{"formula": "tetragonal SrCaMg4Ag8", "sg": "P4/mmm, no. 123", "xc": "DFT-PBEsol", "formation energy per atom [eV atom⁻¹]": -0.24}
{"formula": "monoclinic HgZn4S3Te2", "sg": "Cm, no. 8", "xc": "PET-OMat-S (machine-learned potential)", "formation energy per atom [eV atom⁻¹]": -0.53}